Simulation summary

Compound  Space group  Method  Formation energy per atom [eV/atom]
In2Ga2Te3S  Cmcm  PBEsol  -0.3
WVSiGe3  C2  PET-OMat-S (machine-learned potential)  -0.1